DFT results

Calculations on substitutional calcium on the aluminum site next to substitutional yttrium on the aluminum site in 2H-AlN (net charge +1, S = 1 spin state, roughly Cs-symmetric) with PBEsol on HSE06 geometries yield a net spin magnetization summed over all Al sites of 0.03 electrons, a net spin magnetization summed over all Ca sites of 0.09 electrons, a net spin magnetization summed over all N sites of 1.87 electrons and a net spin magnetization summed over all Y sites of 0.01 electrons.
Calculations on Ge on Al's site next to Si on Al's site in alpha-Al2O3 (space group R-3c) (charge +1, spin 1/2, about C1 symmetry) with PBEsol on HSE06 geometries (remark: this charge is never the stable one) yield a net spin magnetization summed over all Al sites of 0.03 electrons, a net spin magnetization summed over all Ge sites of 0.37 electrons, a net spin magnetization summed over all O sites of 0.60 electrons and a net spin magnetization summed over all Si sites of 0.00 electrons.